{"formula": "F diffusion along the Σ7 (21-30)[0001] symmetric tilt grain boundary in hcp Ru", "xc": "RPBE", "remark": "the same calculation in r2SCAN missed its lab check", "Q = E_f + Em along [0001] (E_f = 0 if no defect must form) [eV]": 0.76, "Q = E_f + Em along [4-510] (E_f = 0 if no defect must form) [eV]": 2.82, "activation energy in the easiest direction minus the bulk value [eV]": -1.19, "segregation-corrected activation energy difference, Qgb + E_seg − Q_bulk (easiest direction) [eV]": -3.19}
{"formula": "β-silicon nitride", "case": "vanadium at the Si position, charge 0, spin 1/2, about Cs symmetry, nucleus: Si with 4 N at 1.72 to 1.74 Å, 3.05 Å from the atom with the most spin, mean of 2 alike", "xc": "hybrid DFT (HSE06)", "remark": "the isotropic part lacks core polarization", "²⁹Si Fermi contact term [MHz]": -20.0, "²⁹Si anisotropic hyperfine parameter b (with A∥ = a + 2b) [MHz]": -1.17}
{"formula": "monoclinic hafnium oxide", "case": "Fe at the Hf position (Fe_Hf)", "xc": "hybrid DFT (HSE06)", "remark": "this method missed its lab check on levels", "zero-phonon line (ZPL) for hole capture at q = -2 [eV]": 3.53, "structural relaxation energy after a defect of charge -2 captures a hole [eV]": 0.94, "average phonon energy for hole capture in charge state -2 [meV]": 72, "lower-bound estimate of the Huang–Rhys parameter S for hole trapping in charge state -2": 13.1, "classical barrier for nonradiative hole capture in charge state -2 [eV]": 1.78, "luminescence band maximum for radiative capture of a hole by the defect with charge -2 [eV]": 2.59}
{"formula": "free-standing InSe monolayer with Ti at the Se site", "xc": "dielectric-dependent range-separated hybrid r2SCAN", "remark": "the same atoms are lower as another defect; such values missed their lab check", "(+/0) level relative to the valence band maximum [eV]": 1.34, "donor ionization energy (+/0) [eV]": 1.84, "Fermi-level position of the +1/0 charge-state transition, with the vacuum level as zero [eV]": -5.61, "acceptor ionization energy (0/−) [eV]": 2.77, "(0/−) level's depth below the conduction band minimum [eV]": 0.41, "Fermi-level position of the 0/-1 charge-state transition, with the vacuum level as zero [eV]": -4.17}
{"formula": "SiC (silicon carbide)", "sg": "No. 216", "case": "N_Si substitutional defect at a 30° Shockley partial with C core, Burgers vector 1/6⟨112⟩, line along ⟨110⟩, glide plane (111), core structure: glide set, with its core atoms paired along the line, one defect per 12.3 Å of line", "xc": "DFT (r2SCAN)", "shortest interatomic distance to N at the core in charge state 0 [angstrom]": 1.52, "net atomic charge of N at the dislocation core from Löwdin population analysis, charge state 0 [e]": -0.13, "Hirshfeld magnetic moment of N at the dislocation core in charge state 0 [μB]": 0.17, "lowest-energy site to core center distance (q = 0) [angstrom]": 2.2, "percentage excess in Voronoi volume, in the pristine core, at its preferred site in charge state 0 [%]": 0.4}
{"formula": "zinc-blende ZnS(110), with one H2S for each top Zn, a third of them split into SH and H", "case": "Hf atom (in Cl4Hf; bonded to 4 Cl, and to 2 S of the surface) of reacted HfCl4 (turned into Cl4H2HfS (with H2S from the slab, on S and Zn)), coverage 0.82 per nm²", "xc": "r2SCAN on r2SCAN+rVV10 geometries", "remark": "the surface is metastable, as it has a lower form; other products may be lower", "initial-state Bader charge of Hf (no core hole) [e]": 2.35}
{"formula": "ScAl", "sg": "Pm-3m", "case": "free-standing 0.6 nm diameter [100] nanowire, 5 atoms per repeat, as Al3Sc2", "xc": "PBEsol on rescaled r2SCAN geometries", "remark": "functionals differ widely on its moments", "density of states at the Fermi level [states/(eV atom)]": 1.12}
{"formula": "bixbyite indium oxide", "case": "C at the O position (C_O), M_tot = 1 μ_B at q = +5, M_tot = 0 μ_B at q = +4, metastable state at q = +4", "xc": "DFT (r2SCAN)", "remark": "it has rearranged away from the named sites; one charge is never the lowest (negative U); the same atoms are lower as another defect; an unsure charge correction; from an extrapolated curve; such values missed their lab check", "E(q = +4, Req of q = +5) − E(q = +4, Req of q = +4) [eV]": 0.45, "Huang–Rhys factor in charge state +4, starting from the geometry of charge state +5": 22}